Computed values

## CaAg2Zn2 in I4/mmm, (100) surface, 6.3 Å film
DFT (LDA) results
remark: doubtful: it includes the strain energy of another functional's geometry
surface energy: 1.02 J/m2